Simulation summary

r2SCAN run on In5As3S3 [Pm], Cd substituting for In (next to 4 As), 1 in 15 finished: ΔE_sub = 1.1 eV
r2SCAN run on ScCuGa2 [P4/mmm], Ti substituting for Sc, 1 in 8 finished: ΔE_sub = 0.2 eV
BEEF-vdW run on L12 PtCu₃, Er_Pt, 1 of 8 replaced (remark: doubtful: it includes the strain energy of another functional's geometry) finished: ΔE_sub = 0.8 eV
r2SCAN+rVV10 run on Pt₄PdNi₃Ge₈ [Cm], Cu_Ni (site 3 of 3), 1 of 6 replaced (remark: doubtful: it includes the strain energy of another functional's geometry) finished: ΔE_sub = 1.0 eV
LDA run on ordered Cd₀.₈Hg₀.₂S₀.₈Se₀.₂ [P1], Cl_S (site 4 of 4), 1 of 16 replaced (remark: doubtful: it includes the strain energy of another functional's geometry) finished: ΔE_sub = 0.1 eV
PBEsol run on MgLa₂CoO₆ [R3̄], Rh_Co, 1 of 4 replaced finished: ΔE_sub = 0.8 eV
rVV10 run on tetradymite-type Sb₂SeTe₂, Ge_Se, 1 of 7 replaced finished: ΔE_sub = 1.8 eV
r2SCAN run on YScO2 [R-3m], V substituting for Sc, 1 in 7 (remark: doubtful) finished: ΔE_sub = 2.1 eV
MS-B86bl run on 211 MAX phase Ti₂AlC, Mo_Ti, 1 of 16 replaced (remark: doubtful: it includes the strain energy of another functional's geometry) finished: ΔE_sub = 0.7 eV
r2SCAN run on WMo₂Cr [P4mm], Ta_W, 1 of 8 replaced finished: ΔE_sub = -0.5 eV
SevenNet-l3i5 (machine-learned potential) run on L12 trinickel aluminide, As_Al, 1 of 8 replaced finished: ΔE_sub = 1.0 eV
PBEsol run on beta-MoGe2 [I4/mmm], Ta substituting for Ge, 1 in 18 finished: ΔE_sub = 1.4 eV
optB88-vdW run on C14 Laves phase Na₂Ba, W_Na (site 1 of 2), 1 of 24 replaced (remark: doubtful: it includes the strain energy of another functional's geometry) finished: ΔE_sub = 5.3 eV
LDA run on Cd7Se3Te4 [R3m], As substituting for Te (site 1 of 4), 1 in 12 (remark: doubtful: it includes the strain energy of another functional's geometry) finished: ΔE_sub = 1.1 eV
mBEEF run on Ta₄Al₃ [P6/mmm], W_Ta (8-fold site), 1 of 16 replaced (remark: doubtful: it includes the strain energy of another functional's geometry) finished: ΔE_sub = 0.4 eV
mBEEF run on Ti₂NbZn [P4/mmm], Ta_Nb, 1 of 8 replaced (remark: doubtful: it includes the strain energy of another functional's geometry) finished: ΔE_sub = 0.1 eV